Hf2PbC [P63/mmc] by DFT-r2SCAN → band centre from the Fermi level (filled shells, C 2p) -4.10 eV
monoclinic CeSBr3 [No. 12] by r²SCAN+U → band centre from the Fermi level (filled shells, Br 4p) -1.84 eV
orthorhombic Ba2PdZrSe5 [No. 36] by r²SCAN+rVV10 → band centre from the Fermi level (filled shells, Se 4p) -2.45 eV
TiNbCAs [P-6m2] by DFT-r2SCAN → band centre from the Fermi level (filled shells, As 4s) -11.45 eV, electrons per atom (filled shells, As 4p) 3.6, band centre from the Fermi level (filled shells, As 4p) -3.55 eV
monoclinic ordered Sn3AsTe0.5S1.5 [No. 12] by r²SCAN+rVV10 → band centre from the Fermi level (filled shells, S 3p) -3.69 eV
hexagonal TiTaCAs [No. 187] by DFT-r2SCAN → band centre from the Fermi level (filled shells, As 4s) -11.65 eV, electrons per atom (filled shells, As 4p) 3.7, band centre from the Fermi level (filled shells, As 4p) -3.76 eV
monoclinic K3PuZr2Te6 [No. 12] by r²SCAN+rVV10 → band centre from the Fermi level (filled shells, Zr 4d) -2.95 eV, electrons per atom (filled shells, Te 5s) 1.7, band centre from the Fermi level (filled shells, Te 5s) -11.64 eV, electrons per atom (filled shells, Te 5p) 4.7, band centre from the Fermi level (filled shells, Te 5p) -3.26 eV
monoclinic K2Tl2Te2S [No. 12] by r²SCAN+rVV10 → band centre from the Fermi level (filled shells, Te 5s) -10.83 eV, electrons per atom (filled shells, Te 5p) 4.6, band centre from the Fermi level (filled shells, Te 5p) -2.08 eV, electrons per atom (filled shells, S 3p) 4.9, band centre from the Fermi level (filled shells, S 3p) -2.37 eV
orthorhombic La2GeBi [No. 63] by r²SCAN+rVV10 → band centre from the Fermi level (filled shells, Ge 4p) -2.06 eV, electrons per atom (filled shells, Bi 6s) 1.5, band centre from the Fermi level (filled shells, Bi 6s) -10.50 eV, electrons per atom (filled shells, Bi 6p) 3.6, band centre from the Fermi level (filled shells, Bi 6p) -2.00 eV
orthorhombic GeNbTe4 [No. 36] by r²SCAN+rVV10 → band centre from the Fermi level (filled shells, Te 5s) -11.57 eV, electrons per atom (filled shells, Te 5p) 4.1, band centre from the Fermi level (filled shells, Te 5p) -3.27 eV
orthorhombic Lu3GaSe2 [No. 71] by DFT-r2SCAN → band centre from the Fermi level (filled shells, Ga 4p) -1.54 eV, electrons per atom (filled shells, Se 4p) 4.6, band centre from the Fermi level (filled shells, Se 4p) -4.89 eV
La4SbTeSe2 [Imma] by r²SCAN+rVV10 → band centre from the Fermi level (filled shells, Se 4p) -4.46 eV
monoclinic Y4AuAsTe2 [No. 10] by r²SCAN+rVV10 → band centre from the Fermi level (filled shells, As 4p) -2.99 eV, electrons per atom (filled shells, Te 5s) 1.6, band centre from the Fermi level (filled shells, Te 5s) -12.30 eV, electrons per atom (filled shells, Te 5p) 4.6, band centre from the Fermi level (filled shells, Te 5p) -3.89 eV
CuInTiTe3 [Cmcm] by r²SCAN+rVV10 → band centre from the Fermi level (filled shells, Ti 3d) -2.36 eV, electrons per atom (filled shells, Te 5s) 1.8, band centre from the Fermi level (filled shells, Te 5s) -11.74 eV, electrons per atom (filled shells, Te 5p) 4.5, band centre from the Fermi level (filled shells, Te 5p) -3.32 eV
cubic La3CBi [No. 221] by r²SCAN+rVV10 → band centre from the Fermi level (filled shells, Bi 6s) -11.18 eV, electrons per atom (filled shells, Bi 6p) 3.6, band centre from the Fermi level (filled shells, Bi 6p) -2.82 eV
monoclinic TlHg3Se2 [No. 12] by r²SCAN+rVV10 → band centre from the Fermi level (filled shells, Se 4p) -2.93 eV
monoclinic Tl2PuSnTe4 [No. 10] by r²SCAN+rVV10 → band centre from the Fermi level (filled shells, Te 5p) -2.12 eV
rhombohedral Ag2SnSe2 [No. 166] by DFT-r2SCAN → band centre from the Fermi level (filled shells, Se 4p) -3.51 eV
rhombohedral Mg7InBi6 [No. 146] by r²SCAN+rVV10 → band centre from the Fermi level (filled shells, Bi 6p) -1.86 eV
orthorhombic RbRhNp2S4 [No. 63] by DFT-r2SCAN → band centre from the Fermi level (filled shells, Np 5f) -0.85 eV, electrons per atom (filled shells, S 3p) 4.5, band centre from the Fermi level (filled shells, S 3p) -3.78 eV
monoclinic ordered LaTe0.25Se0.25S0.5 [No. 10] by r²SCAN+rVV10 → band centre from the Fermi level (filled shells, Te 5p) -3.80 eV, electrons per atom (filled shells, Se 4p) 4.5, band centre from the Fermi level (filled shells, Se 4p) -4.13 eV, electrons per atom (filled shells, S 3p) 4.4, band centre from the Fermi level (filled shells, S 3p) -4.77 eV
shandite-type Ni3Tl2S2 by DFT-r2SCAN → band centre from the Fermi level (filled shells, S 3p) -4.31 eV
Ba4SnBi4 [P42/nmc] by r²SCAN+rVV10 → band centre from the Fermi level (filled shells, Bi 6s) -10.23 eV, electrons per atom (filled shells, Bi 6p) 4.4, band centre from the Fermi level (filled shells, Bi 6p) -1.40 eV
La2ZnInSe5 [Cmc21] by r²SCAN+rVV10 → band centre from the Fermi level (filled shells, In 5s) -4.65 eV, electrons per atom (filled shells, In 5p) 1.4, electrons per atom (filled shells, Se 4p) 4.6, band centre from the Fermi level (filled shells, Se 4p) -3.50 eV
Yb4Ru7Sb6 [Im-3m] by DFT-r2SCAN → band centre from the Fermi level (filled shells, Sb 5s) -10.15 eV, electrons per atom (filled shells, Sb 5p) 3.3, band centre from the Fermi level (filled shells, Sb 5p) -3.66 eV
orthorhombic AgCrTaS4 [No. 74] by DFT-r2SCAN → band centre from the Fermi level (filled shells, S 3p) -4.32 eV
monoclinic Ta2PdSe2S4 [No. 12] by r²SCAN+rVV10 → band centre from the Fermi level (filled shells, S 3p) -3.47 eV
orthorhombic Ca5Sn2Bi6 [No. 55] by r²SCAN+rVV10 → band centre from the Fermi level (filled shells, Bi 6p) -2.36 eV
monoclinic Ba2Sn2Sb2P [No. 12] by r²SCAN+rVV10 → band centre from the Fermi level (filled shells, Sb 5s) -8.56 eV, electrons per atom (filled shells, Sb 5p) 4.0, band centre from the Fermi level (filled shells, Sb 5p) -1.69 eV, electrons per atom (filled shells, P 3p) 4.4, band centre from the Fermi level (filled shells, P 3p) -1.98 eV
tetragonal PuAuBi2 [No. 129] by r²SCAN+rVV10 → band centre from the Fermi level (filled shells, Bi 6s) -11.01 eV, electrons per atom (filled shells, Bi 6p) 3.2, band centre from the Fermi level (filled shells, Bi 6p) -2.81 eV
cubic SnV4Se8 [No. 216] by DFT-r2SCAN → band centre from the Fermi level (filled shells, Se 4p) -3.34 eV
orthorhombic NiMnNp2S5 [No. 36] by DFT-r2SCAN → band centre from the Fermi level (filled shells, Np 5f) -0.80 eV, electrons per atom (filled shells, S 3p) 4.6, band centre from the Fermi level (filled shells, S 3p) -3.67 eV